Calculated properties

1. wurtzite AlN, (V_N + O_N) complex, charge +1, spin 1/2, about Cs symmetry, nucleus: N with 4 Al at 1.88 to 1.90 Å, 3.56 Å from the atom with the most spin, mean of 2 alike: HSE06 isotropic ¹⁴N hyperfine coupling a 11.5 MHz, axial ¹⁴N hyperfine coupling b (A∥ = a + 2b) 1.32 MHz, quadrupole coupling eQVzz/h of ¹⁴N -0.32 MHz, field-gradient asymmetry η 0.88, net spin on the atom (in its Voronoi cell) 0.030 electrons, net s spin on the atom (in its PAW sphere) 0.004 electrons
2. Si vacancy near the SiO2/Si0.75Ge0.25(001) interface (Si0.75Ge0.25 strained to Si), 4.8 Å into the Si0.75Ge0.25 from interface 2, at a site bonded to 1 Ge + 3 Si, Fermi level at the VBM of Si0.75Ge0.25, against Si: HISS (remark: one site in one model; a nearby site is lower; a lower state of another sort isn't counted; not checked against measurements) formation energy (charge +1) 3.86 eV, formation energy (charge 0) 3.97 eV, formation energy (charge -1) 4.65 eV
3. V_O near the SiO2/GaN interface on the polar faces of GaN, 4.8 Å into amorphous SiO2 from interface 2 (N face, (000-1), of GaN), site bonded to 2 Si: HSE06 (remark: one site in one model) net spin moment (charge state +2) 0.00 μB, shortest distance across the vacancy, Si-Si (charge state +2) 4.12 Å
4. gas-phase dissociation Mn(EtCp)⁺ → Mn + EtCp⁺: ωB97M-V//ωB97X-D3(BJ) (remark: not checked against measurements; unsure, as CCSD(T) disagrees; a ground state's spin is unsure) dissociation energy at 0 K 3.60 eV
5. bare W(110) slab, Cl atom (bonded to 3 W of the surface; one of 2 alike) of reacted SiH2Cl2 (split into SiH2 (on W) and 2 × Cl (on W)), surface concentration Γ = 0.88 nm⁻²: RPBE ΔSCF on r²SCAN+rVV10 geometries (remark: not checked against measurements; other products may be lower) core-level Cl 2p3/2 binding-energy shift (relative to Cl bonded to Si in gaseous SiH2Cl2, after adding the adsorbate-free surface's work function) -2.00 eV
6. cubic NiAl [Pm-3m, No. 221], [110] tensile deformation with full transverse and shear relaxation: RPBE (remark: past the first instability in r2SCAN) true tensile stress (at 25% tensile strain) 21.3 GPa
7. adlayer of IrCp on Al/Ir-terminated IrAl(110), slab area 1.79 × 10⁻¹⁴ cm² per cell: rev-vdW-DF2 (remark: not checked against measurements) mean formation energy per adsorbate (0.6 per nm², against Ir(s), CH4(g) and H2(g)) 5.36 eV, mean formation energy per adsorbate (1.1 per nm², against Ir(s), CH4(g) and H2(g)) 5.45 eV, mean formation energy per adsorbate (1.7 per nm², against Ir(s), CH4(g) and H2(g)) 5.48 eV, mean formation energy per adsorbate (2.2 per nm², against Ir(s), CH4(g) and H2(g)) 5.51 eV, mean formation energy per adsorbate (2.8 per nm², against Ir(s), CH4(g) and H2(g)) 5.54 eV, mean formation energy per adsorbate (3.4 per nm², against Ir(s), CH4(g) and H2(g)) 5.60 eV
8. Cu4O3 [Fddd]: rev-vdW-DF2 (remark: open d shells are described poorly without a U) shortest Cu-Cu distance 2.943 Å, shortest Cu-O distance 1.837 Å, shortest O-O distance 2.580 Å